Calculated properties

We ran r²SCAN+rVV10 on a dangling bond on a Ga atom back-bonded to two As and one O, near the interface between Al2O3 and GaAs(001) terminated by Ga (0.5 Å into the GaAs from interface 2, the lower cation-terminated (001) face of GaAs against Al2O3, total charge 0, reaction: among the atoms of Ga• + HCl, a step that breaks Ga-As, O-Al, O-Al and O-H and forms Ga-H, Al-O and O-Al) (remark: one path at one site in one model; an end point may not be fully relaxed; may include a change elsewhere in the stack; the path dips below its end; not checked against measurements) and found that its energy change from the isolated neutral dangling bond and gaseous HCl to the final state is -0.46 eV.